{"compound": "perovskite PbTiO3 with 4 Ti replaced by Zr in a supercell of 8 formula units", "system": "single SQS cell, no applied stress, Cc space group", "method": "LDA", "remark": "not checked against measurements", "theoretical energy band gap [eV]": 2.36}